Calculated properties

BeO:Mg (50 cat%), layered hexagonal structure with the layers fixed flat, unstressed, disorder represented by a single Be₂₄Mg₂₄O₄₈ quasirandom cell; r²SCAN+rVV10; CN_eff(Be): 3.1; average bond length lav of Be: 1.619 Å; CN_eff(Mg): 4.5; average bond length lav of Mg: 1.984 Å; CN_eff(O): 2.6; average bond length lav of O: 1.703 Å
hexagonal layered BeO with the atomic layers fixed flat, cell relaxed to zero stress; r²SCAN+rVV10; CN_eff(Be): 3.0; average bond length lav of Be: 1.550 Å; CN_eff(O): 3.0; average bond length lav of O: 1.550 Å